DFT results

With r²SCAN with HSE06 band edges, we obtain for N on O's site in Ba2LaNbO6 [C2/m] (site 8j at 0.04 0.27 0.32) (remark: further charges may be stable) a zero-phonon line for electron capture in charge state 0 of 2.76 eV, an E_rel (e⁻ capture at q = 0) of 1.32 eV, an average phonon energy for electron capture in charge state 0 of 45 meV, a lower limit of the Huang-Rhys parameter for electron capture at q = 0 of 29.2, a classical electron capture barrier ΔE_b (initial charge 0) of 0.39 eV and a photoluminescence peak energy for radiative recombination of a conduction-band electron with the defect in charge state 0 of 1.44 eV.
Calculations on Li incorporated on the Mg sublattice (Li_Mg) in orthorhombic Mg2SnGeN4 [Pmn21, orthorhombic] with r²SCAN with HSE06 band edges (remark: further charges may be stable) yield a zero-phonon line for electron capture in charge state 0 of 1.69 eV, an E_rel (e⁻ capture at q = 0) of 0.56 eV, an average phonon energy for electron capture in charge state 0 of 56 meV, a lower limit of the Huang-Rhys parameter for electron capture at q = 0 of 9.9, a classical electron capture barrier ΔE_b (initial charge 0) of 0.58 eV and a photoluminescence peak energy for radiative recombination of a conduction-band electron with the defect in charge state 0 of 1.14 eV.